Q: What does DFT (r2SCAN) give for a F atom occupying an O lattice site neighboring an O vacancy in α-stannous oxide in No. 129 (charge +1, atom: Sn with 2 O at 2.16 to 2.24 Å and 1 F at 2.43 Å, 2.2 Å from the defect)?
A: The ground-state Bader charge of Sn is 0.91 e and the change in Sn Bader charge relative to the perfect crystal is -0.41 e.

Task: estimate the r2SCAN on r2SCAN+rVV10 geometries result for a Sn atom (in C8H21N2Sn; bonded to 2 N and C, and to 2 O of the surface) of the adsorbed product of the step O-H* + Sn(tBu)(NMe2)3 → O-Sn(tBu)(NMe2)2* + HNMe2 on hydroxylated wurtzite ZnO(0001) with a bridging OH density of 5.6 × 10¹⁴ cm⁻² (coverage 0.92 per nm²) (remark: the slab has an unscreened polarization field; the product may have lower forms).
Answer: ground-state Bader charge of Sn 2.04 e, Q_Bader of Sn (final state, incl. core-hole charge) 2.20 e and Bader electron gain ΔN of the adsorbate in response to core ionization (overestimates the transferred charge) 0.34

Q: What does DFT (r2SCAN) give for Sn on Nb's site in NbC in Fm-3m?
A: The Bader charge on Sn is 1.79 e, the magnetic moment on the Sn atom is 0 μB, the relaxation volume is 3.7 Å^3 and the minimum Sn-C distance is 2.27 Å.

Task: estimate the DFT (r2SCAN) result for a Be atom occupying a Ga lattice site neighboring a Sn atom occupying a Ga lattice site in zinc-blende gallium(III) arsenide in No. 216 (charge 0, atom: Sn with 4 As at 2.60 to 2.61 Å, part of the defect).
Answer: ground-state Bader charge of Sn 0.80 e